First-principles data

At the r2SCAN+U+rVV10 level, CoPO3F (P63mc) shows a magnetic moment of 0.00 μB/atom. At the r2SCAN level, monoclinic As1 Mn1 Ni1 O5 (C2/c) shows a magnetic moment of 0.25 μB/atom.